| Compound | Symmetry | System | Functional | Remark | Result |
|---|---|---|---|---|---|
| non-crystalline In–Ga–Zn oxide with [In]:[Ga]:[Zn] = 3:1:2 | - | In atom (with a share of the trapped electrons; neighbours O at 2.10, 2.24 and 2.34 Å; nearest metal Zn at 2.96 Å; 3.68 Å from the defect) at interstitial H (charge -1; as a hydroxyl; nearest metals Zn at 2.4 Å, Zn at 2.4 Å, In at 2.6 Å, In at 2.7 Å and In at 2.9 Å) | r²SCAN | such values missed their lab check, which had only other elements; a learned potential made the glass; the structure isn't a minimum in HSE06; it may ionize in a larger cell; metals trap two of the electrons, and in HSE06 such forms are almost never as stable as charge +1; includes a lasting rearrangement of the glass | quadrupole coupling constant C_Q of ¹¹⁵In 303 MHz; electric field gradient asymmetry parameter 0.57 |
| diamond (carbon) | - | antimony hopping between interstitial positions, path: the lowest for long-range travel, charge 0 | GGA-PBEsol | a rival form or path lies close; the same calculation in r2SCAN missed its lab check | lowest principal component of the activation elastic dipole tensor, transition state minus the orientation average of the ground state (positive if the crystal expands) -38.9 eV; middle principal value of the elastic dipole difference between the transition state and the orientational average of the ground state, positive for expansion -0.9 eV; largest eigenvalue of ΔP_ij = P_ij(saddle) − ⟨P_ij(ground state)⟩ averaged over orientations (positive for lattice expansion) 49.9 eV |
| gas-phase dissociation AlCl(NHtBu)⁻ → AlCl⁻ + NHtBu | - | - | ωB97M-V//ωB97X-D3(BJ) | not checked against measurements | ΔE_diss(0 K) 3.84 eV |
| gas-phase reaction Mo(NEt2)5 → MoH(NEt2)4 + EtN=CHMe | - | - | ωB97M-V//PBE0-D3(BJ) | not checked against measurements | one-step enthalpy of the transition state relative to the reactants at 298 K 157.1 kJ/mol; one-step activation free energy at 298 K and 1 bar 155 kJ/mol; one-step activation free energy at 500 K and 1 bar 155 kJ/mol; one-step activation free energy at 700 K and 1 bar 155 kJ/mol |
| bare GaN(112̄0) | - | neutral O atom on N's site, surface supercell of 1.14 nm² | r2SCAN+rVV10 | the dopant has lost some of that site's bonds | Bader charge of the O atom (in the second atomic layer) -1.35 e |
| SiO₂(101) (α-cristobalite, single SiOH: 4.9 nm⁻²) | - | N atom (in CH5AlN; bonded to 2 H and Al; accepting an H bond from O) of the adsorbed product of the step O-AlMe2* + NH3 → O-AlMe(NH2)* + CH4 (earlier: AlMe3 monomer binds at O-H and loses Me as CH4), adsorbate coverage of 0.61 per nm² | HSE06 ΔSCF on r2SCAN+rVV10 geometries | not checked against measurements; the product may have lower forms | shift in N 1s core ionisation energy relative to nitrogen attached to 3 H in NH₃ gas -1.55 eV |
| clean a-InGaZnO₄ slab | - | Ti atom (in C6H18N3Ti; bonded to 3 N, and to O of the surface) of reacted Ti(NMe2)4 (split into C6H18N3Ti (on O and Zn) and C2H6N (on Ga)), adsorbate coverage of 0.86 per nm² | r2SCAN on r2SCAN+rVV10 geometries | one small patch, and a learned potential made the glass; other products may be lower | Bader charge on Ti in the ground state 2.08 e |
| non-crystalline In–Ga–Zn oxide with [In]:[Ga]:[Zn] = 10:1:1 | - | O atom (bonded to 2 In and 1 Zn; 3.66 Å from the defect) at an O vacancy (charge +2; the missing O was bonded to 3 In and 1 Zn; nearest metals Zn at 2.1 Å, In at 2.2 Å, In at 2.3 Å, In at 2.3 Å and Ga at 3.4 Å) | r²SCAN | such values missed their lab check; a learned potential made the glass | ¹⁷O QCC (C_Q) 4.98 MHz; electric field gradient asymmetry parameter 0.71 |
| m-hafnium dioxide | - | oxygen-site sulfur (S_O), substitutional on Wyckoff letter e (multiplicity 4), CN(Hf) = 3, CN(O) = 1, overall mean neighbour distance 2.19 Å | DD-RSH-CAM | - | nearest-neighbour S–O distance, charge state +6 1.49 Å; S displacement from the ideal lattice site, charge state +6 1.34 Å; nearest-neighbour S–O distance, charge state +4 1.60 Å; S displacement from the ideal lattice site, charge state +4 1.93 Å; nearest-neighbour S–O distance, charge state +2 1.68 Å; S displacement from the ideal lattice site, charge state +2 1.38 Å |
| SiHCl₃* → SiCl₃* + H* on the Si/Ti-terminated C54-TiSi₂(131) surface (lattice parameters a < b < c) | - | - | harmonic transition-state theory on rev-vdW-DF2 | this method missed its lab check on barriers; further bonds break past the saddle | log10(k_f/s⁻¹) at 200 °C 12.4; log10(k_f/s⁻¹) at 300 °C 12.5; log10(k_f/s⁻¹) at 400 °C 12.6; log10 k_b (s⁻¹ per site, unit coverages) at 300 °C 0.7; reactive sticking coefficient at 300 °C (log10) 0.0 |
| planar-constrained hexagonal h-GaN with 37.5% of the cations replaced by Sc | - | zero external stress, random alloy modelled by one Ga₃₀Sc₁₈N₄₈ SQS | LDA | - | a 3.441 Å; unit-cell edge c 4.474 Å |
| Zn/Si co-substituted wurtzite AlN with cation-site fractions of 8.33% Zn and 8.33% Si | - | (0001)-oriented film at -3% biaxial strain, single Al₄₀Zn₄Si₄N₄₈ special quasirandom structure | r2SCAN+rVV10 | - | mean Bader charge on Al atoms 2.50 e; mean Bader charge on Zn atoms 1.10 e; mean Bader charge on Si atoms 3.17 e; mean Bader charge on N atoms -2.44 e |
| hexagonal La2O3 | P-3m1 | N on O's site next to a vacancy of La, charge +1, spin 1/2, on the O site with 4 La at a mean 2.39 Å, about C1 symmetry, nucleus: La with 7 O at 2.36 to 2.67 Å, 3.93 Å from the atom with the most spin | r2SCAN on HSE06 geometries | the isotropic part lacks core polarization | A_iso(¹³⁹La) 8.01 MHz; b(¹³⁹La) (A∥ = a_iso + 2b) 1.83 MHz |
| Rh2 cluster on defective freestanding 1L-MoS₂, with 1 of every 16 top-face S atoms missing | - | lowest-energy isomer identified, without surface reaction | GGA-PBEsol | the same calculation in r2SCAN+rVV10 missed its lab check; each separated part has a vacancy of its own | average adatom–adatom binding energy per atom of the cluster, isolated-adatom reference (positive = attractive) -0.38 eV; reaction energy for cluster(N) → cluster(N−1) + isolated adatom, all adsorbed -0.77 eV |
| decomposition of adsorbed RhCl(PF₃)₂ to adsorbed RhCl(PF₃) and adsorbed PF₃ on Rh(111) with 10.2 preadsorbed Si atoms per nm² | - | A = 1.57 nm² | RPBE//rev-vdW-DF2 | the surface itself rearranges; only an estimate, as no saddle converged | transition-state energy referenced to the vapor-phase reactant -1.81 eV |
| L12 ScPd₃ | - | r2SCAN-relaxed structure | r²SCAN | - | ρ₀λ product (constant mean free path approximation) 12.0 ×10⁻¹⁶ Ω m² |
| rutile TiO2 with 2 Y for Ti and 1 Mo for Ti in 8 formula units | - | lowest arrangement found, stress-free, space group Imm2 | r2SCAN+rVV10 | not checked against measurements | average distance from Ti to its bonded neighbors 1.919 Å; shortest Ti bond length 1.785 Å; ECoN(Ti) 5.1; largest deviation of Ti from its ideal lattice site 0.44 Å; average distance from Mo to its bonded neighbors 1.787 Å; shortest Mo bond length 1.744 Å |
| clean TiN(100) | - | reaction [C6H6N]* + Mo(NMe2)4 → NMe2* + [C6H6N]Mo(NMe2)3 (Mo(NMe2)4 = tetrakis(dimethylamido)molybdenum) at a full inhibitor layer of aniline (bound by aniline → C6H6N* + ½ H2; 4.5 per nm²), 1.78 nm² supercell, gas pressure 10 Pa | transition-state theory on rev-vdW-DF2//r2SCAN+rVV10 | not checked against measurements; from a constrained structure, not a true saddle; with estimated vibrations | base-10 logarithm of the reactive sticking coefficient, 250 °C -49.7 |
| oxygen interstitial defect in a-In-Zn-O, In/Zn = 1/1 | - | at a site where it rests at charge 0 as a peroxide ion, with O bonded to Zn at 2.08 Å, In at 2.18 Å, and O bonded to Zn at 1.96 Å, In at 2.19 Å, Zn at 2.36 Å | HSE | a learned potential made the glass; not checked against measurements, and a related check on crystals missed; the RPA puts such levels lower in energy; one site in one model | (0/2−) level's depth below the conduction band minimum 0.67 eV |
| V_O near the m-HfO₂(001)/a-SiO₂ interface | - | interface 2, 5.9 Å deep in monoclinic HfO₂, 3 bonds to Hf | HISS | one site in one model; shallow levels aren't counted | stable charge state with the Fermi level at the VBM of monoclinic HfO₂ 2 e; equilibrium charge state q for E_F at the monoclinic HfO₂ CBM -2 e |
| F-decorated Si dangling-bond defect (two Si-Si back bonds, one Si-O back bond) close to the Si(001)-Al₂O₃ interface | - | interface 2 (lower Si(001) face in contact with Al₂O₃), 0.6 Å into the Si | HISS | one site in one model; shallow levels aren't counted; a lower structure may be missing | thermodynamically stable charge state across the entire band gap of Si 0.00 e |
| wurtzite aluminium nitride | P6₃mc, #186 | nitrogen-site oxygen (O_N), charge 0, spin 1/2, about Cs symmetry, nucleus: Al with 4 N at 1.87 to 1.90 Å, 3.12 Å from the atom with the most spin, mean of 2 alike | r2SCAN on HSE06 geometries | this charge is never the stable one; the isotropic part lacks core polarization | isotropic hyperfine parameter a for ²⁷Al 34.6 MHz; ²⁷Al dipolar hyperfine coupling b (A_∥ = a_iso + 2b) 1.61 MHz |
| AlOCl → AlO + Cl (gas phase) | - | - | r2SCAN-D4//ωB97X-D3(BJ) | not checked against measurements | BDE at 0 K 4.33 eV |
| amorphous In-Zn oxide (In:Zn = 5:1) | - | In atom (bonded to 5 O at 2.09 to 2.19 Å), defect-free, quenched sample 2 | r2SCAN with semicore states | such values missed their lab check, which had only other elements; a learned potential made the glass | quadrupole coupling constant C_Q of ¹¹⁵In 264 MHz |
| non-crystalline In–Ga–Zn oxide with [In]:[Ga]:[Zn] = 2:1:2 | - | O atom (bonded to 2 Ga and 1 Zn at 1.81 to 2.01 Å), melt-quench model no. 1, without defects | r2SCAN with semicore states | such values missed their lab check; a learned potential made the glass | ¹⁷O QCC (C_Q) -4.86 MHz |
| single Mo adatom on Ta(110) with Ti in a quarter of its top layer | - | - | GGA-PBEsol | not checked against measurements; the added element's arrangement is assumed | minimum activation energy for surface diffusion by hopping 0.697 eV |
| bixbyite indium sesquioxide | Ia3̄, #206 | indium-site copper (Cu_In), In site surrounded by 6 O atoms averaging 2.18 Å away, m_tot(q = 0) = 2 μB, m_tot(q = -1) = 1 μB, q = -1 not in its ground-state configuration | HISS | this method missed its lab check | acceptor ionization energy (0/−) 1.80 eV; (0/−) level's depth below the conduction band minimum 1.74 eV |
| indium zinc oxide (amorphous, 1 In per 3 Zn) | - | Zn atom (bonded to 4 O at 1.96 to 2.00 Å), melt-quench model no. 4, without defects | LAK on r2SCAN geometries | such values missed their lab check; a learned potential made the glass | zinc-67 quadrupolar coupling C_Q -13.0 MHz |
| amorphous Ga-Zn oxide (Ga:Zn = 1:2) | - | O atom (neighbours Zn at 1.95 Å (which has 3 O), Zn at 1.97 Å (4 O), Zn at 2.07 Å (4 O), Zn at 2.09 Å (4 O); 2.71 Å from the defect) at interstitial H (charge 0; as H on metal; nearest metals Zn at 1.7 Å, Zn at 1.9 Å, Ga at 2.9 Å, Zn at 3.6 Å and Ga at 3.7 Å) | HSE06 on r2SCAN geometries | a learned potential made the glass; the structure isn't a minimum in HSE06; this form is never the stable one in HSE06 | A_iso(¹⁷O) -26.2 MHz; ¹⁷O hyperfine coupling A_xx (smallest-magnitude principal value) -6.0 MHz; ¹⁷O hyperfine coupling A_yy (intermediate-magnitude principal value) -6.2 MHz; ¹⁷O hyperfine tensor eigenvalue of greatest magnitude -66.3 MHz |
| gas-phase reaction Cu(iPr-amd) + H2O → Cu(OH) + HiPr-amd | - | iPr-amd: N,N'-diisopropylacetamidinato | r2SCAN-D4//PBE0-D3(BJ) | not checked against measurements | molar enthalpy of reaction, Δ_rH_m, at 298 K 43.8 kJ/mol |
| single Sc adatom on L12-Al₃Sc(211) with mixed Al/Sc termination | - | unreconstructed surface, lowest-energy termination | r²SCAN | not checked against measurements; uses lower magnetic states in which it wasn't relaxed | effective formation energy (stoichiometric bulk reference, 300 °C) 1.39 eV |
| H₃O⁺-assisted B–O bond scission by aqueous H₃PO₄ in the B(OH)₂–OSi(OH)₃ cluster model of borosilicate glass | - | associative route in 1 M pre-associated etchant with 3 extra explicit solvent waters | PBE0-D3(BJ)/SMD//B3LYP-D4 | this method missed its lab check; the change with temperature is unreliable | per-bond log10 TST rate (rate in s⁻¹) for 1 M preassociated etchant at T = 80 °C 3.7; per-bond log10 TST rate (rate in s⁻¹) for 1 M preassociated etchant at T = 160 °C 3.4 |